First-principles data

We ran MACE-MPA-0 (machine-learned potential) on Be1 Li2 Si1 Te4 (I4̄2m) and found that its lowest zone-center optical phonon frequency (negative if imaginary) is 63.97 1/cm.
When AuCu3-type YSn₃ (Pm3̄m) is calculated with MACE-MPA-0 (machine-learned potential), the lowest zone-center optical phonon frequency (negative if imaginary) is 62.76 1/cm.
We ran DFT-PBEsol on Ni₄Ag₃In₃ intermetallic (P2/m) and found that its lowest zone-center optical phonon frequency (negative if imaginary) is 54.39 1/cm.
When IrCo₂ intermetallic (Fd3̄m) is calculated with DFT-PBEsol, the lowest zone-center optical phonon frequency (negative if imaginary) is 106.5 1/cm.
We ran MACE-MPA-0 (machine-learned potential) on Pb3 S2 Sn3 Te4 (Pm) and found that its lowest zone-center optical phonon frequency (negative if imaginary) is 25.16 1/cm.
When CaZrN₂ (calcium zirconium nitride) (R3̄m) is calculated with SevenNet-0 (machine-learned potential), the lowest zone-center optical phonon frequency (negative if imaginary) is 108.2 1/cm.
We ran BLYP on Ta₂V₃Rh intermetallic (R3̄m) and found that its lowest zone-center optical phonon frequency (negative if imaginary) is 112.8 1/cm.
When Rh2In2Sn (P-3m1) is calculated with DFT-PBEsol, the lowest zone-center optical phonon frequency (negative if imaginary) is 109.9 1/cm.
We ran Stillinger-Weber (force field) on CdHgZn₄Se₆ (cadmium mercury zinc selenide) (P3m1) and found that its lowest zone-center optical phonon frequency (negative if imaginary) is 29.86 1/cm.
We ran DFT-HSE06 on Ta2AgCo3Ni2 (Cmmm) and found that its lowest zone-center optical phonon frequency (negative if imaginary) is 106.7 1/cm.
We ran DFT-r2SCAN on NaPuCO5 (P63/mmc) (remark: doubtful) and found that its lowest zone-center optical phonon frequency (negative if imaginary) is -62.35 1/cm.
When BaSr₃Ti₄O₁₂ (barium strontium titanium oxide) (Amm2) is calculated with MACE-MPA-0 (machine-learned potential), the lowest zone-center optical phonon frequency (negative if imaginary) is -91.75 1/cm.
We ran DFT-PBEsol on Rb₃K₂LiBi₂ intermetallic (R3̄m) and found that its lowest zone-center optical phonon frequency (negative if imaginary) is 28.30 1/cm.
When EuCu₂Al intermetallic (R3̄m) is calculated with SevenNet-l3i5 (machine-learned potential), the lowest zone-center optical phonon frequency (negative if imaginary) is 81.52 1/cm.
When CsLaS₂ (cesium lanthanum sulfide) (P6₃/mmc) is calculated with DFT-r2SCAN, the lowest zone-center optical phonon frequency (negative if imaginary) is 36.01 1/cm.
When Mo₂Fe₃Ni₄ intermetallic (C2/m) is calculated with SevenNet-l3i5 (machine-learned potential), the lowest zone-center optical phonon frequency (negative if imaginary) is 79.47 1/cm.